DFT results

- Rh(100) with a ScAlN₂(010) overlayer: r2SCAN+rVV10 (remark: an idealized interface; this method failed its lab check) reciprocal of the relaxed-ion interface capacitance per unit area -0.7 m²/F, interface contribution to EOT (relaxed ions) -0.2 angstrom
- R-3m YOF(0001) on Fm-3m Ir(100): r2SCAN+rVV10 (remark: an idealized interface; this method failed its lab check) reciprocal of the relaxed-ion interface capacitance per unit area -0.3 m²/F, interface contribution to EOT (relaxed ions) -0.1 angstrom
- tetragonal MoO₂(101) with a ScAl₃N₄(010) overlayer: r2SCAN+rVV10 (remark: an idealized interface; this method failed its lab check) reciprocal of the relaxed-ion interface capacitance per unit area -0.9 m²/F, interface contribution to EOT (relaxed ions) -0.3 angstrom
- RuO₂(100) with a TiO₂(100) (P4₂/mnm) overlayer: r2SCAN+rVV10 (remark: it rests on a soft mode; an idealized interface; this method failed its lab check) reciprocal of the relaxed-ion interface capacitance per unit area 0.8 m²/F, interface contribution to EOT (relaxed ions) 0.3 angstrom
- WSi₂(001) with a triclinic HfZrO₄(001) overlayer: r2SCAN+rVV10 (remark: an idealized interface; this method failed its lab check) reciprocal of the relaxed-ion interface capacitance per unit area 0.2 m²/F, interface contribution to EOT (relaxed ions) 0.1 angstrom
- α-W(110) with a trigonal GeO₂(101̄0) overlayer: r2SCAN+rVV10 (remark: an idealized interface; this method failed its lab check) reciprocal of the relaxed-ion interface capacitance per unit area -0.9 m²/F, interface contribution to EOT (relaxed ions) -0.3 angstrom
- α-W(100) with a Si₂N₂O(110) overlayer: r2SCAN+rVV10 (remark: an idealized interface; this method failed its lab check) reciprocal of the relaxed-ion interface capacitance per unit area -1.6 m²/F, interface contribution to EOT (relaxed ions) -0.5 angstrom
- Fm-3m SrF2(111) on Fm-3m Ir(111): r2SCAN+rVV10 (remark: an idealized interface; this method failed its lab check) reciprocal of the relaxed-ion interface capacitance per unit area -0.6 m²/F, interface contribution to EOT (relaxed ions) -0.2 angstrom
- HfN(100) with a BeO(112̄0) overlayer: r2SCAN+rVV10 (remark: an idealized interface; this method failed its lab check) reciprocal of the relaxed-ion interface capacitance per unit area 0.5 m²/F, interface contribution to EOT (relaxed ions) 0.2 angstrom
- Pt(111) with an Y₂SiO₅(111̄) overlayer, which rearranged: r2SCAN+rVV10 (remark: an idealized interface; this method failed its lab check) reciprocal of the relaxed-ion interface capacitance per unit area 0.0 m²/F, interface contribution to EOT (relaxed ions) 0.0 angstrom
- Pca21 HfO2(210) on P4/mmm TiAl(101): r2SCAN+rVV10 (remark: an idealized interface; this method failed its lab check) reciprocal of the relaxed-ion interface capacitance per unit area -0.1 m²/F, interface contribution to EOT (relaxed ions) 0.0 angstrom
- Ir(100) with a BeO(101̄0) overlayer: r2SCAN+rVV10 (remark: an idealized interface; this method failed its lab check) reciprocal of the relaxed-ion interface capacitance per unit area -0.8 m²/F, interface contribution to EOT (relaxed ions) -0.3 angstrom
- VN(100) with a MgO(100) overlayer: r2SCAN+rVV10 (remark: an idealized interface; this method failed its lab check) reciprocal of the relaxed-ion interface capacitance per unit area 0.2 m²/F, interface contribution to EOT (relaxed ions) 0.1 angstrom
- ML MoS₂ with a Nb₂O₅(100) overlayer: r2SCAN+rVV10 (remark: it rests on a soft mode; an idealized interface; this method failed its lab check) reciprocal of the relaxed-ion interface capacitance per unit area 8.0 m²/F, interface contribution to EOT (relaxed ions) 2.8 angstrom
- TaC(100) with a ferroelectric orthorhombic HfO₂(100) overlayer: r2SCAN+rVV10 (remark: an idealized interface; this method failed its lab check) reciprocal of the relaxed-ion interface capacitance per unit area 0.3 m²/F, interface contribution to EOT (relaxed ions) 0.1 angstrom
- Ge(001) with an epitaxial SrTiO₃ overlayer, with 0 added O atoms: r2SCAN+rVV10 (remark: it rests on a soft mode; an idealized interface; not checked against measurements) reciprocal of the relaxed-ion interface capacitance per unit area 8.9 m²/F, interface contribution to EOT (relaxed ions) 3.1 angstrom
- Pd(110) with an YScO₃(100) overlayer: r2SCAN+rVV10 (remark: an idealized interface; this method failed its lab check) reciprocal of the relaxed-ion interface capacitance per unit area 0.7 m²/F, interface contribution to EOT (relaxed ions) 0.3 angstrom
- R-3c Al2O3(0001) on Pm-3m RuAl(111): r2SCAN+rVV10 (remark: an idealized interface; this method failed its lab check) reciprocal of the relaxed-ion interface capacitance per unit area -0.9 m²/F, interface contribution to EOT (relaxed ions) -0.3 angstrom
- Al(100) with a SiO₂(100) (I4̄2d) overlayer: r2SCAN+rVV10 (remark: an idealized interface; this method failed its lab check) reciprocal of the relaxed-ion interface capacitance per unit area -2.2 m²/F, interface contribution to EOT (relaxed ions) -0.7 angstrom
- P4/nmm LaOBr(001) on Fm-3m Au(100): r2SCAN+rVV10 (remark: an idealized interface; this method failed its lab check) reciprocal of the relaxed-ion interface capacitance per unit area 2.8 m²/F, interface contribution to EOT (relaxed ions) 1.0 angstrom
- Cu(100) with an orthorhombic SrZrO₃(010) overlayer: r2SCAN+rVV10 (remark: it rests on a soft mode; an idealized interface; this method failed its lab check) reciprocal of the relaxed-ion interface capacitance per unit area 0.6 m²/F, interface contribution to EOT (relaxed ions) 0.2 angstrom
- P42/mnm MgF2(110) on Fm-3m TaC(100): r2SCAN+rVV10 (remark: an idealized interface; this method failed its lab check) reciprocal of the relaxed-ion interface capacitance per unit area -2.7 m²/F, interface contribution to EOT (relaxed ions) -0.9 angstrom
- Pd(111) with a cubic ZrO₂(111) (distorted by relaxation) overlayer: r2SCAN+rVV10 (remark: it rests on a soft mode; an idealized interface; this method failed its lab check) reciprocal of the relaxed-ion interface capacitance per unit area 0.8 m²/F, interface contribution to EOT (relaxed ions) 0.3 angstrom
- Fd-3m MgAl2O4(100) on Fm-3m Cu(100): r2SCAN+rVV10 (remark: an idealized interface; this method failed its lab check) reciprocal of the relaxed-ion interface capacitance per unit area 0.1 m²/F, interface contribution to EOT (relaxed ions) 0.0 angstrom